DFT results

Within r2SCAN, orthorhombic ZrPdZn [Cmcm] is found to have a states at the Fermi level per eV per atom of its element (Zr 4d) of 1.09, a states at the Fermi level per eV per atom of its element (Pd 4d) of 0.17 and a states at the Fermi level per eV per atom of its element (Zn 3d) of 0.011.
Within r²SCAN+rVV10, BaSbSe2F [P-1] is found to have a hole density of states mass of 5.4 m_e, an effective density of valence states at 300 K of 3.2e+20 per cm³ and a distance to the next valence band of 0.02 eV.
Within r2SCAN, hexagonal Hf2InB [P63/mmc] is found to have a states at the Fermi level per eV per atom of its element (Hf 5d) of 0.66, a states at the Fermi level per eV per atom of its element (In 5s) of 0.041, a states at the Fermi level per eV per atom of its element (In 5p) of 0.36 and a states at the Fermi level per eV per atom of its element (B 2p) of 0.14.
Within r²SCAN+rVV10, orthorhombic MnAuSe2 [Ibam] is found to have a sizes of spin moments (with spin-orbit coupling, Mn) of 3.53 μB.
pyrochlore Tl2Ru2O7 was studied in r2SCAN, where its mean Bader basin volume (Tl) equals 16.3 Å³, its mean Bader basin volume (Ru) equals 10.4 Å³ and its mean Bader basin volume (O) equals 11.4 Å³.
Within r2SCAN, Sc2Ni6Al [P-3m1] is found to have a quadrupole coupling size (Ni) of 10.7 MHz, a highest NQR line (Ni) of 5.34 MHz, a field gradient Vzz (Al) of -2.13 ×10²¹ V/m², a field gradient's asymmetry (Al) of 0.00, a quadrupole coupling size (Al) of 7.56 MHz and a highest NQR line (Al) of 2.27 MHz.
Within HSE06, orthorhombic RaCoO2Br [Cmcm] is found to have a calculated least direct gap of 3.70 eV and a calculated band gap with spin-orbit coupling of 3.70 eV.
Cr(OH)3 [R-3] was studied in r²SCAN+U, where its electron density of states mass equals 2.6 m_e, its effective density of conduction states at 300 K equals 1.1e+20 per cm³, its distance to the next conduction band of its spin equals 0.00 eV, its distance to the conduction bottom of the other spin equals 0.96 eV, its hole mass equals 8.3 m_e and its hole density of states mass equals 8.5 m_e.
monoclinic LaNiZn11 [C2/m] was studied in r2SCAN, where its interband ε2 (0.5 eV) equals 105, its interband ε2 (0.75 eV) equals 63, its interband ε2 (1 eV) equals 42, its interband ε2 (1.25 eV) equals 36, its interband ε2 (1.5 eV) equals 27 and its interband ε2 (2 eV) equals 29.
Ag2Au4Sb [I4/mmm] was studied in r2SCAN, where its electrons per atom (filled shells, Sb 5p) equals 3.3 and its band centre from the Fermi level (filled shells, Sb 5p) equals -3.63 eV.
Within r²SCAN shifted to the HSE06 gap, monoclinic Cs3VO2(SO4)2 [P2/c] is found to have an onset of direct absorption at 1 per μm of 5.06 eV, a calculated onset above band gap of 0.20 eV, an onset of direct absorption at 10 per μm of 5.11 eV, a direct absorption at 589 nm of 0.00 per μm and an efficiency of an ideal solar cell 0.5 μm thick by direct absorption of 0.0 %.
rhombohedral NiGe(BO3)2 [R-3] was studied in r²SCAN+U, where its mean Bader basin volume (Ni) equals 8.8 Å³, its mean Bader basin volume (Ge) equals 5.9 Å³, its mean Bader basin volume (B) equals 1.4 Å³ and its mean Bader basin volume (O) equals 11.4 Å³.
D022 TaAl3 was studied in r2SCAN, where its colour CIELAB (L*) equals 78, its colour CIELAB (a*) equals 2, its colour CIELAB (b*) equals -3 and its colour CIELAB (C*) equals 3.
tetragonal LaBi2O4Se [P4/mmm] was studied in HSE06, where its sizes of the largest moments within atomic spheres (Se) equals 0.79 μB.
Within r2SCAN, orthorhombic Cu2PS3 [Imm2] is found to have an interband ε2 (0.5 eV) of 4.9, an interband ε2 (0.75 eV) of 7.8, an interband ε2 (1 eV) of 3.9, an interband ε2 (1.25 eV) of 2.6, an interband ε2 (1.5 eV) of 2.9 and an interband ε2 (2 eV) of 1.5.
Within r²SCAN+rVV10, monoclinic KAgZnCl5 [C2/c] is found to have an electron density of states mass of 1.6 m_e, an effective density of conduction states at 300 K of 5.1e+19 per cm³, a distance to the next conduction band of its spin of 4.68 eV, a hole mass of 1.4 m_e, a hole density of states mass of 3.3 m_e and an effective density of valence states at 300 K of 1.5e+20 per cm³.